Calculated properties

crystal & symmetry & theory & electronic permittivity by r2SCAN \\
\hline
Sr2VO4Br & Pbcm & r²SCAN & 3.37 \\